First-principles data

| compound | symmetry | system | functional | formation energy [eV] |
|---|---|---|---|---|
| Na3VBr6 | C2 | neutral Br vacancy (site 2 of 3), 30-atom cell, from the pure elements | PET-OMat-S (machine-learned potential) | 1.69 |